DFT results

| Crystal | Symmetry | Theory | Remark | Alloy formation enthalpy from the P21/m parent compounds HfSe₃ and ZrSe₃ [meV atom⁻¹] |
|---|---|---|---|---|
| HfZr₃Se₁₂ (hafnium zirconium selenide) | Cm | PET-MAD-S 1.6 (machine-learned potential) | doubtful: it includes the strain energy of another functional's geometry | -1.105 |
| Hf3ZrSe12 | Cm | PET-MAD-S 1.6 (machine-learned potential) | doubtful: it includes the strain energy of another functional's geometry | -1.053 |